First-principles data

Within r2SCAN, a neutral missing ruthenium atom (v_Ru) (next to 3 Al, 3 Ni, 3 Ru and 5 Ti) in trigonal Ti2Ru2NiAl in P3m1, trigonal (36-atom cell) is found to have a mean outward shift of the defect site's first shell of neighbours of -0.021 Å and a largest shift of a host atom of 0.141 Å.
The (100) surface of tetragonal ordered CdS0.8Se0.2 in I-4, tetragonal (4.6 Å film) was studied in HISS+SOC, where its theoretical smallest direct gap equals 2.987 eV.
Within vdW-DF2, monoclinic Sr6LiMgPd6 in C2/m, monoclinic (remark: doubtful: it includes the strain energy of another functional's geometry) is found to have a formation energy of -0.75 eV/atom.
Si substituting for As (site 2 of 2) in a sheet of As2O3 (1 in 8) was studied in HSE06, where its lattice constant a equals 4.695 Å, its lattice constant b equals 8.303 Å, its height between the outermost atoms equals 2.091 Å, its mean distance from the doped site to its 3 nearest neighbours equals 1.641 Å and its change in area per atom equals 0.893 %.
Within r2SCAN+D3(BJ)-ATM, a neutral indium antisite on the titanium site (In_Ti) in cubic Ti6PtIn in Pm-3, cubic (32-atom cell) is found to have a density of states within about 0.4 eV of the Fermi level of 1.075 states/eV per atom.
tetragonal ScPtCu in I4mm, tetragonal was studied in BEEF-vdW (remark: doubtful: it includes the strain energy of another functional's geometry), where its formation energy equals -0.73 eV/atom.
Within PET-OMAD-S (machine-learned potential), the (10-11) surface of rhombohedral calcium titanium oxide (CaTiO3) in R-3, rhombohedral (8.7 Å film) is found to have a surface energy of 0.98 J/m2.
A neutral sulfur antisite on the copper site (S_Cu) in trigonal SrCu2GeS4 in P3221, trigonal (24-atom cell, from the pure elements) was studied in HSE06 (remark: doubtful: it includes the strain energy of another functional's geometry), where its formation energy equals 2.43 eV.
Se substituting for F (site 3 of 5) in SrTaF7 in P21/m (1 in 28) was studied in r2SCAN+D3(BJ), where its net spin moment of the cell equals 1 μB and its largest spin moment on one atom equals 0.658 μB.
Within LDA, tetragonal Hf5Ru4Co in P4/mmm, tetragonal is found to have a density of states within about 0.2 eV of the Fermi level of 0.432 states/eV per atom.
The (11-20) surface of rhombohedral calcium nitride hydride (Ca2NH) in R-3m, rhombohedral (10.6 Å film) was studied in r2SCAN, where its electron affinity equals 1.38 eV.
Within SevenNet-l3i5 (machine-learned potential), the (001) surface of triclinic Rh2Pd13 in P-1, triclinic (7.6 Å film) is found to have a surface energy of 1.47 J/m2.
A sheet of WMo2SSe5 in Cm (1 layer) was studied in HSE06+D3 (remark: doubtful), where its electron affinity equals 3.74 eV.
A neutral Cd vacancy (site 4 of 6) in Cd3HgS4 in P1 (32-atom cell, from the pure elements) was studied in PBEsol, where its formation energy equals 3.90 eV.
Within TPSS, a neutral Te interstitial in Cd4ZnSe4Te in Cm (30-atom cell, from the pure elements) (remark: doubtful: it includes the strain energy of another functional's geometry) is found to have a formation energy of 1.96 eV.
monoclinic Pb3Zn2S2Te3 in Cm, monoclinic was studied in PBEsol, where its lowest optical phonon at the zone centre (negative if imaginary) equals 19.40 cm⁻¹.
A (010)-oriented film of Ag2Cu2TeO6 (about 9 Å thick (on the ordered crystal's own axes), with Cr for the outermost Cu) was studied in r2SCAN, where its density of states within about 0.2 eV of the Fermi level equals 0.268 states/eV per atom, its spin polarisation near the Fermi level equals -89.53 % and its largest spin moment on one atom equals 2.745 μB.
The (10-10) surface of hexagonal Mg3La3Pt2Pd in P-62m, hexagonal (13.2 Å film) was studied in PET-MAD-S 1.6 (machine-learned potential), where its surface energy equals 1.05 J/m2.
Within r2SCAN, tetragonal CoNbGe2 in P4/nmm, tetragonal is found to have a density of states within about 0.4 eV of the Fermi level of 0.565 states/eV per atom.
A neutral zirconium antisite on the hafnium site (Zr_Hf) in tetragonal ordered Hf0.5Zr0.5O2 in I41md, tetragonal (24-atom cell) was studied in HSE06, where its theoretical widest gap near the Fermi level equals 5.881 eV and its theoretical gap between filled and empty levels equals 5.881 eV.
Within B3PW91, Ta substituting for Sn in SnSb2Te4 in R-3m (1 in 4) is found to have a net spin moment of the cell of 3 μB and a largest spin moment on one atom of 1.636 μB.
Within r2SCAN+SOC, silicon at the germanium position (Si_Ge) (5-fold site) in tetragonal LaNiGe3 in I4mm, tetragonal (1 in 15) (remark: doubtful: it includes the strain energy of another functional's geometry) is found to have a substitution energy of -0.01 eV.
The (010) surface of monoclinic Ca3Zn2As4 in C2/m, monoclinic (4.1 Å film) was studied in r2SCAN, where its electron affinity equals 2.85 eV.
The (100) surface of monoclinic Nb8W2Mo in C2/m, monoclinic (11.5 Å film) was studied in PBEsol, where its surface energy equals 3.21 J/m2.
Antimony at the bismuth position (Sb_Bi) in hexagonal Zr2BiAs in P63/mmc, hexagonal (1 in 8) was studied in HISS, where its density of states within about 0.4 eV of the Fermi level equals 0.233 states/eV per atom.
rhombohedral Y8Ge3Se5 in R-3m, rhombohedral was studied in PBEsol, where its density equals 5.776 g/cm³, its mean distance to the nearest neighbour equals 2.848 Å, its lattice constant a equals 8.133 Å, its lattice constant c equals 19.93 Å and its mean distance from Y to its 6 nearest neighbours equals 2.877 Å.
A neutral Ga vacancy (5-fold site) in Ba2MgGa3Al4 in P-4m2 (30-atom cell, from the pure elements) was studied in r2SCAN, where its formation energy equals 2.12 eV.
Within MACE-MPA-0 (machine-learned potential), tetragonal Sc4PS4 in I4/m, tetragonal is found to have a bulk modulus of 67 GPa.
Within HSE06, the (010) surface of monoclinic Cu2ZnSiO4 in C2/m, monoclinic (5.6 Å film) is found to have a mean distance to the nearest neighbour of 1.748 Å, a distance between the film's outermost nuclei of 5.743 Å and a shortest distance between two atoms of 1.648 Å.
A (10-10)-oriented film of Mg3Ir2PdIn3 (about 13 Å thick (on the ordered crystal's own axes), with Al for the outermost In) was studied in LDA, where its work function equals 3.87 eV.
hexagonal La3NiIr2Zn3 in P-62m, hexagonal was studied in PBEsol, where its formation energy equals -0.52 eV/atom.
Within LAK, a neutral aluminum antisite on the arsenic site (Al_As) in tetragonal ordered AlP0.5As0.25Sb0.25 in I-4, tetragonal (40-atom cell, from the pure elements) (remark: doubtful: it includes the strain energy of another functional's geometry) is found to have a formation energy of 3.84 eV.